First-principles data

| Compound | Case | Theory | Remark | Em of the Mg–vacancy complex on Rh sites, ∥ [-101] [eV] | Em of the Mg–vacancy complex on Rh sites, ∥ [1-21] [eV] |
|---|---|---|---|---|---|
| Mg diffusion along the coincidence interface of Rh(111) with Ti-terminated TiN(111) | matched at 16:13 surface cells, rotated by 13.9°, TiN strained by -0.4% and -0.4% | RPBE | the same calculation in r2SCAN missed its lab check; an idealized interface; metastable, as the host can rebuild around the defect | 1.66 | 1.66 |